Relaxed structures from a DFT study of the etch step *Hf + *NH2 + HI(g) → *Hf-I + NH3(g) (HI turning NH2 into NH3) on aminated monoclinic HfO2(001), with 3.8 bridging NH2 and 3.8 bridging OH per nm²

They can include metastable forms and reference structures, such as a clean host or a free molecule. Learned potentials proposed many of the starting structures, and made any amorphous part.

A slab (H22Hf32IN7O64), relaxed in r2SCAN+rVV10 with the first 40 atoms held:
126
Lattice="10.179 0 0 0 10.3684 0 0 0 27.5" pbc="T T F"
H 9.373 1.047 6
H 4.284 1.05 6.001
H 4.287 6.232 6
H 9.374 6.232 6.001
H 3.098 2.048 6.49
H 8.188 2.046 6.488
H 3.101 7.231 6.486
H 8.187 7.23 6.488
N 3.767 1.36 6.815
N 8.857 1.359 6.814
N 3.769 6.543 6.813
N 8.856 6.543 6.815
O 4.429 3.962 7.258
O 9.518 3.962 7.258
O 4.428 9.146 7.258
O 9.518 9.146 7.258
H 0.518 0.019 7.366
H 5.608 0.019 7.365
H 0.519 5.203 7.365
H 5.607 5.203 7.37
O 1.145 0.739 7.639
O 6.234 0.739 7.64
O 1.146 5.925 7.638
O 6.234 5.923 7.642
Hf 2.993 4.974 8.156
Hf 8.082 4.974 8.157
Hf 2.992 10.159 8.157
Hf 8.082 10.158 8.157
Hf 5.071 2.413 8.383
Hf 10.161 2.412 8.382
Hf 5.071 7.597 8.383
Hf 10.16 7.596 8.383
O 1.775 3.385 8.637
O 6.864 3.384 8.637
O 1.775 8.568 8.637
O 6.864 8.569 8.637
O 3.574 1.24 9.471
O 8.664 1.239 9.47
O 3.574 6.424 9.47
O 8.663 6.423 9.471
O 4.043 3.899 9.771
O 9.125 3.897 9.787
O 4.039 9.08 9.773
O 9.129 9.081 9.772
O 0.782 1.694 10.327
O 5.871 1.693 10.328
O 0.778 6.878 10.333
O 5.871 6.876 10.329
Hf 2.462 2.783 10.652
Hf 7.549 2.778 10.664
Hf 2.466 7.957 10.656
Hf 7.555 7.959 10.655
Hf 4.699 0.219 11.105
Hf 9.787 0.225 11.104
Hf 4.705 5.405 11.11
Hf 9.786 5.41 11.117
O 1.325 4.313 11.36
O 6.421 4.307 11.376
O 1.323 9.486 11.361
O 6.413 9.486 11.363
O 3.128 1.336 12.04
O 8.22 1.339 12.044
O 3.137 6.518 12.048
O 8.217 6.522 12.049
O 3.626 3.843 12.318
O 3.626 9.023 12.331
O 8.715 9.027 12.327
O 8.715 3.853 12.377
O 0.332 0.857 13.007
O 5.429 0.863 13.005
O 5.436 6.045 13.02
O 0.341 6.053 13.026
Hf 2.059 4.949 13.272
Hf 7.151 4.953 13.296
Hf 2.053 10.126 13.263
Hf 7.148 10.135 13.265
Hf 4.27 2.393 13.689
Hf 9.391 2.392 13.732
Hf 4.292 7.58 13.722
Hf 9.379 7.599 13.713
O 0.926 3.425 13.982
O 5.994 3.44 14.011
O 0.903 8.644 14.03
O 5.99 8.648 14.029
O 2.711 1.265 14.597
O 7.793 1.281 14.604
O 2.718 6.453 14.615
O 7.832 6.463 14.609
O 3.217 3.931 14.891
O 3.191 9.111 14.902
O 8.285 9.141 14.904
O 8.26 3.94 15.026
O 4.953 1.799 15.704
O 10.073 1.801 15.718
O 4.976 6.99 15.745
O 10.041 7.043 15.767
Hf 6.709 2.72 15.949
Hf 1.696 2.75 15.966
Hf 1.693 7.948 15.994
Hf 6.773 7.952 15.988
Hf 3.746 0.197 16.225
Hf 8.839 0.232 16.239
Hf 3.772 5.387 16.232
Hf 8.896 5.453 16.256
O 0.624 4.523 16.475
O 5.661 4.42 16.704
O 0.525 9.641 16.684
O 5.607 9.636 16.693
H 1.211 5.205 16.897
H 1.14 10.357 16.993
H 6.225 10.354 16.994
O 2.336 1.227 17.13
O 7.365 1.245 17.108
H 6.274 5.121 17.056
O 2.35 6.423 17.135
O 7.401 6.42 17.112
N 2.975 3.824 17.556
N 2.975 9.01 17.565
N 8.065 9.029 17.565
H 3.619 3.133 17.922
H 3.63 8.315 17.902
H 8.73 8.343 17.902
H 2.429 4.147 18.348
H 2.454 9.333 18.371
H 7.539 9.335 18.377
I 8.498 3.818 18.641
